DFT results

transition-state theory on HSE06-D3(BJ)//r²SCAN+rVV10 run on H-saturated Si(100)-(2×1) dimer surface, one H per dimer atom, reaction Si-H* + VCl4 → Si-VCl3* + HCl (ligand exchange on a hydrogen-ended surface), surface cell area 1.18 nm² (remark: not checked against measurements) finished: log10 of the rate constant of crossing the barrier in s⁻¹ (from the adsorbed state, 300 °C) = 2.9, log10 of the rate constant of crossing the barrier in s⁻¹ (from the adsorbed state, 400 °C) = 4.3
transition-state theory on r²SCAN+rVV10 run on β-Si3N4(0001) with a mixed termination of 6.0 NH2 nm⁻² and 6.0 NH nm⁻², etch step (*N)2(*NH)SiBr + HF(g) → (*N)2(*NH)SiF + HBr(g) (HF replacing Br), 1.50 nm² supercell (remark: this method missed its lab check on barriers) finished: log10 of the rate constant of crossing the barrier in s⁻¹ (from the adsorbed state, 25 °C) = -13.1, log10 of the rate constant of crossing the barrier in s⁻¹ (from the adsorbed state, 250 °C) = -1.6, log10 of the rate constant of crossing the barrier in s⁻¹ (from the adsorbed state, 600 °C) = 4.5
transition-state theory on RPBE//r²SCAN+rVV10 run on α-cristobalite SiO2(101) slab with 4.9 single Si–OH groups per square nanometer of surface, reaction O-BF2* + H2O → O-BF(OH)* + HF (co-reactant's ligand exchange; following O-H* + BF3 → O-BF2* + HF; the grafted B is bonded to one O of the surface), 1.63 nm² surface cell (remark: r2SCAN+rVV10 missed its lab check on barriers) finished: log10 of the rate constant of crossing the barrier in s⁻¹ (from the adsorbed state, 300 °C) = 6.8, log10 of the rate constant of crossing the barrier in s⁻¹ (from the adsorbed state, 400 °C) = 7.6
transition-state theory on HSE06-D3(BJ)//r²SCAN+rVV10 run on H/Ge(111) at a coverage of one H on every top-layer Ge atom, etch step (*Ge)GeH2Cl + HF(g) + H2O(g) → *GeH + GeH2ClF(g) + H2O(g) (HF breaking the last Ge-Ge back bond, with H2O as the proton's relay), 1.25 nm² supercell (remark: r2SCAN+rVV10 missed its lab check on barriers; a barrierless path may exist) finished: log10 of the rate constant of crossing the barrier in s⁻¹ (from the adsorbed state, 25 °C) = -17.1, log10 of the rate constant of crossing the barrier in s⁻¹ (from the adsorbed state, 250 °C) = -5.3, log10 of the rate constant of crossing the barrier in s⁻¹ (from the adsorbed state, 600 °C) = 1.0
transition-state theory on ωB97M-V//r²SCAN+rVV10 run on LaF3(0001) facet, ligand transfer F* + AlCl(CH3)2 → CH3* + AlFCl(CH3), which hands CH3 to a top La atom (originally bonded to 9 F; already with 1 CH3 in place of as many F), surface unit cell of 1.33 nm² (remark: r2SCAN+rVV10 missed its lab check on barriers; a higher saddle may lie on the way; a lower path may exist; the products lie above the transition state) finished: log10 of the rate constant of crossing the barrier in s⁻¹ (from the adsorbed state, 150 °C) = -13.0, log10 of the rate constant of crossing the barrier in s⁻¹ (from the adsorbed state, 250 °C) = -8.1, log10 of the rate constant of crossing the barrier in s⁻¹ (from the adsorbed state, 350 °C) = -4.8
transition-state theory on ωB97M-V//r²SCAN+rVV10 run on hydroxylated (-111) surface of monoclinic HfO2, bearing 2.3 terminal and 2.3 bridging OH groups per square nanometre, reaction O-H* + Sb(NMe2)3 → O-Sb(NMe2)2* + HNMe2 (first ligand exchange), surface cell area 1.31 nm² (remark: r2SCAN+rVV10 missed its lab check on barriers; the barrier may be largely the molecule's release from another site) finished: log10 of the rate constant of crossing the barrier in s⁻¹ (from the adsorbed state, 100 °C) = 7.7, log10 of the rate constant of crossing the barrier in s⁻¹ (from the adsorbed state, 200 °C) = 8.8, log10 of the rate constant of crossing the barrier in s⁻¹ (from the adsorbed state, 300 °C) = 9.5, log10 of the rate constant of crossing the barrier in s⁻¹ (from the adsorbed state, 400 °C) = 10.0
transition-state theory on r²SCAN+rVV10 run on H-terminated Si0.5Ge0.5(100)-(2×1) with one H per dimer atom, etch step (*Ge)(*Si)Si(OH)2 + H2O(g) + H2O(g) → (*Si)Si(OH)3 + *GeH + H2O(g) (H2O breaking the Si-Ge back bond, with a second H2O as the proton's relay; once the site has reacted with 1 H2O), at the Si coordinated before reaction to two O (1.64, 1.65 Å), one Si (2.36 Å) and one Ge (2.40 Å), the 2.40 Å bond breaking, 1.22 nm² cell (remark: this method missed its lab check on barriers; one random arrangement of the alloy) finished: log10 of the rate constant of crossing the barrier in s⁻¹ (from the adsorbed state, 25 °C) = -7.9, log10 of the rate constant of crossing the barrier in s⁻¹ (from the adsorbed state, 250 °C) = 0.4, log10 of the rate constant of crossing the barrier in s⁻¹ (from the adsorbed state, 600 °C) = 4.7
transition-state theory on r²SCAN+rVV10 run on bare (1-102) surface of α-Al2O3, etch step *Al + *OH + HF(g) → *Al-F + H2O(g) (HF turning OH into H2O; once the site has reacted with 1 HF), 1.22 nm² supercell (remark: not checked against measurements; a lower path may exist; the products lie above the transition state) finished: log10 of the rate constant of crossing the barrier in s⁻¹ (from the adsorbed state, 25 °C) = -4.9, log10 of the rate constant of crossing the barrier in s⁻¹ (from the adsorbed state, 250 °C) = 3.0, log10 of the rate constant of crossing the barrier in s⁻¹ (from the adsorbed state, 600 °C) = 7.2
transition-state theory on rev-vdW-DF2//r²SCAN+rVV10 run on otherwise clean GaAs(110) surface, reaction H* + H* → H2(g) (recombinative desorption) at two top atoms that face each other across a trough (Ga-H and As-H), surface cell area 1.35 nm² (remark: r2SCAN+rVV10 missed its lab check on barriers) finished: log10 of the rate constant of crossing the barrier in s⁻¹ (400 °C) = 9.5, log10 of the rate constant of crossing the barrier in s⁻¹ (550 °C) = 10.1, log10 of the rate constant of crossing the barrier in s⁻¹ (700 °C) = 10.6